Computed values

thortveitite-type Sc₂Ge₂O₇ | r2SCAN0, of the electrons alone, at long wavelengths | birefringence: 0.037 | refractive index: 1.796 [experiment: refractive index 1.847]
monoclinic KTaO(P₂O₇) (space group P2₁/c) | r2SCAN, of the electrons alone, at long wavelengths | birefringence: 0.058 | refractive index: 1.623